DFT results

* Mo(NH)I4(ads) on β-Mo2N(001) (Mo/N-term.): rev-vdW-DF2 (remark: a pose with a barely broken bond is lower; close to its periodic image, so may depend on the cell's size; some starts fell apart, so it may be short-lived) net atoms-in-molecules (AIM) charge of the adsorbate -1.20 e, ΔΦ_ads at an area of 1.08 nm² per adsorbate 0.71 eV, highest unscaled harmonic adsorbate frequency ω_max 3365 cm⁻¹
* Ca–Sr pair (neutral atoms, isolated), lowest electronic state found, classical scattering by the repulsive part of the potential, Sr striking Ca at rest, by laboratory energy: scalar-relativistic r2SCAN (remark: not checked against measurements) nuclear stopping cross section per target atom at a projectile energy of 319 eV 610 eV Å², nuclear stopping cross section per target atom at a projectile energy of 956 eV 1060 eV Å², nuclear stopping cross section per target atom at a projectile energy of 3186 eV 1730 eV Å², nuclear stopping cross section per target atom at a projectile energy of 9559 eV 2490 eV Å²
* α-cristobalite SiO2(101) with 4.9 NH2 per nm², reaction N-H* + AlCl3 → N-AlCl2* + HCl (first ligand exchange), 1.63 nm² cell: HSE06-D3(BJ)//r2SCAN+rVV10 (remark: r2SCAN+rVV10 missed its lab check on barriers; a higher saddle may lie on the way; the surface is metastable, as it has a lower form) energy barrier measured from the adsorbed state 1.14 eV, ETS − E(separated reactants) -1.30 eV, reverse activation barrier measured from the adsorbed final state 0.19 eV, maximum uphill energy along the full pathway through desorption, from any state to any later one 1.46 eV
* a 6-atom Mo cluster on bare Si0.5Ge0.5(100), with buckled dimers (p(2×2)), lowest form found, unreacted with the surface: r2SCAN+rVV10 (remark: this method missed its lab check; may include a change of the surface itself; an atom lies within the surface; a larger cell may hold a lower, longer shape; rests on an intact structure that is metastable against reacting with the surface) Eb/n relative to isolated adatoms (positive = attractive) 0.67 eV, energy to remove one atom from the cluster as an isolated adatom 0.87 eV, ΔE per atom relative to bulk metal 1.47 eV, mean adsorption energy per atom relative to free atoms (positive = exothermic) 4.52 eV, fragmentation energy, N → 3 + 3 atoms, both fragments adsorbed 0.74 eV
* the reaction Al(CH3CH(CH2)CH3)2Cl* → Al(CH3CH(CH2)CH3)Cl* + CH3CH(CH2)CH3* on Al-terminated Al3Ti(110): optB88-vdW//rev-vdW-DF2 (remark: the same calculation in rev-vdW-DF2 missed its lab check; the saddle has no imaginary mode on a rigid slab) activation energy (Ea) relative to the adsorbed reactant state 0.14 eV, ETS relative to the gas-phase reactant -1.35 eV
* CF2O adsorbed on the Cu (111) facet: rev-vdW-DF2 (remark: this method missed its lab check) adsorption energy, with more negative values meaning stronger binding -0.17 eV, formation energy with H2O(g), CH4(g), HF(g) and H2(g) as reference species 2.59 eV
* CaPd2P2 (space group I4/mmm), (101) top surface, current in that plane and perpendicular to [010], single crystal with fully diffuse surfaces: r2SCAN + a Boltzmann size-effect model (remark: not checked against measurements; its bulk resistivity comes from a calculation that missed its lab check) resistivity of a 5 nm wide square wire at 295 K 29.9 μΩ-cm, resistivity of a 10 nm wide square wire at 295 K 22.2 μΩ-cm, resistivity of a 20 nm wide square wire at 295 K 18.3 μΩ-cm
* gas-phase InH2Cl fragmenting into InHCl and atomic hydrogen: B2GP-PLYP-D3(BJ)//ωB97X-D3(BJ) (remark: not checked against measurements) bond cleavage energy at 0 K 2.82 eV